DFT results

diamond cubic Si (space group Fd-3m), Re in an interstitial position, charge 0, spin 1/2, about D2 symmetry, nucleus: Si with 4 Si at 2.36 Å, 6.08 Å from the atom with the most spin, mean of 8 alike
functional: r²SCAN on HSE06 geometries
remark: sensitive to the k-mesh; the isotropic part lacks core polarization
isotropic hyperfine constant a(²⁹Si): -7.43 MHz
²⁹Si anisotropic hyperfine parameter b (with A∥ = a + 2b): -0.46 MHz